Simulation summary

Task: estimate the PBE+D3 result for a (100) slab of beta-Ga2O3 (12.1 Å thick film).
Answer: ionization potential (IP) 7.03 eV

Q: What does PET-MAD-S 1.6 (machine-learned potential) give for Si3Sn in C2/m?
A: The bulk modulus is 73 GPa.